crystal; case; theory; remark; difference in gas-referenced transition-state energy between the covered and clean surfaces (covered − clean) [eV]
MoBr4* → MoBr3* + Br* on Si-terminated Mo3Si(110) with 7.4 Br nm⁻² preadsorbed; simulation cell of 1.35 nm² in the surface plane; rev-vdW-DF2; "this method missed its lab check on clean surfaces' barriers; it binds differently on the clean surface"; 4.92
the reaction CH3CH(CH3)OH* → CH3CH(CH2)OH* + H* on Rh(111) precovered with 1.9 (MeCp) per nm²; 1.57 nm² cell; optB88-vdW//rev-vdW-DF2; "the same calculation in rev-vdW-DF2 missed its lab check on clean surfaces' barriers; it binds differently on the clean surface; the clean surface's cell may differ in width"; 0.12
the reaction MoF6* → MoF5* + F* on Mo(110) precovered with 3.6 CH3 per nm²; 1.12 nm² cell; RPBE//rev-vdW-DF2; "the saddle is mainly another motion than the bond's breaking; the clean surface's value is doubtful; further bonds break past the saddle"; -0.02
Langmuir–Hinshelwood step Ir(CH2CHCH2)(CO)3* + O* → Ir(CH2CHCH)(CO)3* + OH* on the (111) surface of Ir precovered with 7.4 O per nm²; simulation cell of 1.61 nm² in the surface plane; rev-vdW-DF2; "this method missed its lab check on clean surfaces' barriers; the barrier may be far too high, as the path may not begin at the reactant's lowest pose; the clean surface was searched harder than the layer; the clean surface's cell may differ in width; it binds differently on the clean surface"; 2.36
AlI* → Al* + I* on Al/Co-terminated CoAl(110) with 5.5 P/nm² preadsorbed; simulation cell of 0.91 nm² in the surface plane; rev-vdW-DF2; "this method missed its lab check on clean surfaces' barriers; the clean surface's value is doubtful"; 0.89
CH2CHCHN(CH2)CH2* → CH2NCH2* + CH2CHCH* on O-precovered, Si-terminated NiSi2(111) (7.8 O/nm²); simulation cell of 1.15 nm² in the surface plane; r²SCAN+rVV10//rev-vdW-DF2; "the same calculation in rev-vdW-DF2 missed its lab check on clean surfaces' barriers; the layer has a lower arrangement that the search missed; the surface itself rearranges; counts from the reactant's rearranged layer; the search may have missed a lower arrangement of the layer; may include a further rebuilding of the surface"; 0.07
reaction Ni(EtCp)2* → Ni(cyclo[C(CHCH3)CHCHCHCH])(EtCp)* + H* on Ni/Si-terminated NiSi(111) precovered with 7.8 Ni per nm²; simulation cell of 1.54 nm² in the surface plane; RPBE//rev-vdW-DF2; "the clean surface was searched harder than the layer; it binds differently on the clean surface"; 0.18
Co(CO)4* → Co(CO)3* + CO* over CoSi(100) terminated by Co and Si, H precoverage 12.8 nm⁻²; simulation cell of 1.17 nm² in the surface plane; rev-vdW-DF2; "this method missed its lab check on clean surfaces' barriers; the clean surface's value is doubtful; further bonds break past the saddle"; 1.68
splitting of surface-bound SiH2Cl2 into adsorbed SiHCl2 and one hydrogen adatom on the silicon-terminated (10-12) face of TaSi2 precovered with 6.5 iodine atoms per square nanometer; simulation cell of 1.53 nm² in the surface plane; RPBE//rev-vdW-DF2; "the barrier may be too high, as the path starts above the reactants' lowest state; the layer rearranges into a higher form than its reference, and a lower one may exist; the search may have missed a lower arrangement of the layer; it binds differently on the clean surface"; 3.86
the reaction Co(tmeda)Cl2* → CoCl2* + tmeda* on Si-terminated CoSi2(111) precovered with 16.1 Si per nm²; 1.49 nm² cell, tmeda: tetramethylethylenediamine; rev-vdW-DF2; "this method missed its lab check on clean surfaces' barriers; the clean surface was searched harder than the layer; only an estimate, as no saddle converged; a reactant or product has no intact minimum"; 0.31
reaction Ru(C2H5)Cp(CO)2* + O* → Ru(CH3CH)Cp(CO)2* + OH* on Ru(10-15) precovered with 5.9 O per nm²; simulation cell of 1.69 nm² in the surface plane; RPBE//rev-vdW-DF2; "the layer rearranges into a higher form than its reference, and a lower one may exist; the search may have missed a lower arrangement of the layer; the clean surface's cell may differ in width; it binds differently on the clean surface"; 1.37
reaction Ru(chd)(CO)3* → Ru(CO)3* + chd* on Al-terminated RuAl(100) precovered with 14.9 Al per nm²; 1.61 nm² cell, chd: 1,3-cyclohexadiene; RPBE//rev-vdW-DF2; "the layer is metastable; the clean surface's value is doubtful; DFT didn't follow the whole path; it binds differently on the clean surface"; 0.90
the reaction Si3H8* → SiH3SiHSiH3* + H* on Si-terminated tetragonal MoSi2(112) precovered with 3.6 (Cp) per nm²; 1.65 nm² cell; optB88-vdW//rev-vdW-DF2; "the same calculation in rev-vdW-DF2 missed its lab check on clean surfaces' barriers; the barrier may be too high, as the path starts above the reactants' lowest state; the layer rearranges into a higher form than its reference, and a lower one may exist; the search may have missed a lower arrangement of the layer; the clean surface's cell may differ in width"; 1.01
Al(C2H5)3* → Al(C2H5)2* + C2H5* on Br-precovered, Al-terminated Al3Ta(110) (5.7 Br/nm²); simulation cell of 1.4 nm² in the surface plane; optB88-vdW//rev-vdW-DF2; "the same calculation in rev-vdW-DF2 missed its lab check on clean surfaces' barriers; the barrier may be far too high, as the path may not begin at the reactant's lowest pose; the layer rearranges into a higher form than its reference, and a lower one may exist; only an estimate, as no saddle converged; it binds differently on the clean surface; the clean surface's value is doubtful"; 0.35
reaction TiCpCl3* → TiCl3* + (Cp)* on Si-terminated C54-TiSi2(111) precovered with 8.8 Si per nm²; simulation cell of 1.36 nm² in the surface plane; rev-vdW-DF2; "this method missed its lab check on clean surfaces' barriers; it binds differently on the clean surface"; 0.66